Simulation summary

When F incorporated on the O sublattice complexed with H in an interstitial position in α-quartz SiO$_{2}$ (lowest formation energy configuration for each q) is calculated with hybrid DFT (HSE06) (remark: not checked against measurements), the V$_{rel}$ (q = 0) is 26.6 Å^3, the formation energy sensitivity to equibiaxial tensile strain in the (001) plane for the defect with charge 0, ∂E$_{form}$/∂ε is -103 meV/%, the dE_f/dε for uniaxial stress ∥ [100] (ε > 0 in tension, q = 0, min. over orientations) is -65 meV/% and the strain derivative of the defect formation energy for uniaxial stress along [100] (tensile strain positive), charge state 0, maximum over defect orientations is -23 meV/%.
When a single F-for-O substitution in an amorphous oxide with cation composition In:Ga:Zn = 2:2:1 (at an O position whose bonds to In were 2.10, 2.11, 2.16 and 2.65 Å long before the defect was created) is calculated with DD-PBE0 (remark: a learned potential made the glass; not checked against measurements; one site in one model; includes a lasting rearrangement of the glass), the charge-state transition level (+1/-1) under the CBM is 0.04 eV.
We ran r²SCAN ΔSCF on r²SCAN+rVV10 geometries on an O atom (in C3H2CoNO4; bonded to C; one of 3 alike) of reacted Co(CO)3(NO) (turned into C3HCoNO4 (with H from the slab, on H and Ru)) on H/Ru(0001) (1 ML, fcc hollow) (at a coverage of 0.99/nm²) (remark: not checked against measurements; other products may be lower; a charge-transfer final state, so the main line may lie higher) and found that its O 1s core-electron binding energy shift (ΔCEBE) relative to O bound to C in an isolated Co(CO)$_{3}$(NO) molecule once the adsorbate-free substrate's work function is added is -1.93 eV and its final-state effect on the O 1s core-electron binding energy shift from O bonded to C in gaseous Co(CO)$_{3}$(NO), with energy scales aligned by adding the adsorbate-free surface's work function is -2.33 eV.
We ran optB88-vdW//r²SCAN+rVV10 on MoCl5 adsorbed on a full inhibitor layer of butylphosphonic acid (bound by BuPO3H2 → PC4H10O3* + ½ H2; 5.4 per nm²), less one molecule per cell, on bare W(110) slab (simulation cell cross-section 1.48 nm²) (remark: not checked against measurements; the adsorbed precursor is ionized, so this holds only at about one per cell; the reference layer relaxed to a lower form) and found that its molecular ΔE$_{ads}$ (negative for binding) is -2.43 eV.